Calculated properties

Task: estimate the r²SCAN+rVV10 with HSE06 band edges result for a HfN (100) (Fm-3m)/CaSnO3 (001) (Pnma) stack (remark: this method failed a lab check: a barrier's change between two metals on one substrate).
Answer: n-type Schottky barrier height 0.04 eV and p-type Schottky barrier height 4.16 eV